DFT results

Q: What does PET-MAD-S 1.6 (machine-learned potential) give for CdZnTe2 (space group #156) ((0001) plane strained biaxially by +1%)?
A: The mean atomic volume is 32 A^3/atom.

Task: estimate the DFT-PBEsol result for Nb3Ru2Al7 (space group Fmmm).
Answer: mean atomic volume 15 A^3/atom

Task: estimate the DFT-PBEsol result for CaSi6N8 (space group #44).
Answer: mean atomic volume 12 A^3/atom

Task: estimate the PBE+D3(BJ) result for In2SeS (space group #160) ((0001) plane strained biaxially by -0.75%).
Answer: mean atomic volume 28 A^3/atom